Simulation summary

## cubic Al2Co in Fm-3m, no. 225, on the lattice of PtAl2
HSE06 results
remark: doubtful
lowest optical phonon at the zone centre (negative if imaginary): 259.3 cm⁻¹